DFT results

gaseous InBrI, name: bromoiodoindium
functional: ωB97M-V//ωB97X-D3(BJ)
In 5s character of the added electron's orbital in the geometry-optimised anion: 36 %
I 5p character of the added electron's orbital in the geometry-optimised anion: 29 %
Br 4p character of the added electron's orbital in the geometry-optimised anion: 18 %
In 5p character of the added electron's orbital in the geometry-optimised anion: 14 %
r_rms of the extra electron's orbital in the relaxed anion: 2.5 angstrom

gaseous InMe(SH), name: methyl(sulfanyl)indium
functional: ωB97M-V//ωB97X-D3(BJ)
In 5s character of the added electron's orbital in the geometry-optimised anion: 35 %
In 5p character of the added electron's orbital in the geometry-optimised anion: 28 %
C 2p character of the added electron's orbital in the geometry-optimised anion: 17 %
S 3p character of the added electron's orbital in the geometry-optimised anion: 10 %
excess-electron orbital weight outside the occupied free-atom shells (relaxed anion): 6 %
r_rms of the extra electron's orbital in the relaxed anion: 2.3 angstrom

gaseous InCl2(NH2), name: amidodichloroindium
functional: ωB97M-V//ωB97X-D3(BJ)
In 5s character of the added electron's orbital in the geometry-optimised anion: 37 %
In 5p character of the added electron's orbital in the geometry-optimised anion: 25 %
Cl 3p character of the added electron's orbital in the geometry-optimised anion: 19 %
N 2p character of the added electron's orbital in the geometry-optimised anion: 7 %
excess-electron orbital weight outside the occupied free-atom shells (relaxed anion): 8 %
r_rms of the extra electron's orbital in the relaxed anion: 2.1 angstrom

gaseous In(O)Me, name: methyloxoindium
functional: ωB97M-V//ωB97X-D3(BJ)
In 5s character of the added electron's orbital in the geometry-optimised anion: 31 %
In 5p character of the added electron's orbital in the geometry-optimised anion: 27 %
C 2p character of the added electron's orbital in the geometry-optimised anion: 13 %
O 2p character of the added electron's orbital in the geometry-optimised anion: 12 %
excess-electron orbital weight outside the occupied free-atom shells (relaxed anion): 10 %
r_rms of the extra electron's orbital in the relaxed anion: 2.2 angstrom

gaseous InCl2(NC4H8), name: dichloro(pyrrolidino)indium
functional: ωB97M-V//ωB97X-D3(BJ)
In 5s character of the added electron's orbital in the geometry-optimised anion: 34 %
In 5p character of the added electron's orbital in the geometry-optimised anion: 22 %
Cl 3p character of the added electron's orbital in the geometry-optimised anion: 17 %
N 2p character of the added electron's orbital in the geometry-optimised anion: 16 %
excess-electron orbital weight outside the occupied free-atom shells (relaxed anion): 6 %
r_rms of the extra electron's orbital in the relaxed anion: 2.2 angstrom

gaseous InClBr, name: bromochloroindium
functional: ωB97M-V//ωB97X-D3(BJ)
In 5s character of the added electron's orbital in the geometry-optimised anion: 42 %
Br 4p character of the added electron's orbital in the geometry-optimised anion: 25 %
Cl 3p character of the added electron's orbital in the geometry-optimised anion: 16 %
In 5p character of the added electron's orbital in the geometry-optimised anion: 13 %
r_rms of the extra electron's orbital in the relaxed anion: 2.3 angstrom

gaseous InCl(OMe), name: chloro(methoxo)indium
functional: ωB97M-V//ωB97X-D3(BJ)
In 5s character of the added electron's orbital in the geometry-optimised anion: 46 %
In 5p character of the added electron's orbital in the geometry-optimised anion: 18 %
O 2p character of the added electron's orbital in the geometry-optimised anion: 14 %
Cl 3p character of the added electron's orbital in the geometry-optimised anion: 14 %
r_rms of the extra electron's orbital in the relaxed anion: 2.1 angstrom

gaseous InCl2(OH), name: dichloro(hydroxo)indium
functional: ωB97M-V//ωB97X-D3(BJ)
In 5s character of the added electron's orbital in the geometry-optimised anion: 40 %
Cl 3p character of the added electron's orbital in the geometry-optimised anion: 21 %
In 5p character of the added electron's orbital in the geometry-optimised anion: 21 %
O 2p character of the added electron's orbital in the geometry-optimised anion: 9 %
excess-electron orbital weight outside the occupied free-atom shells (relaxed anion): 7 %
r_rms of the extra electron's orbital in the relaxed anion: 2.1 angstrom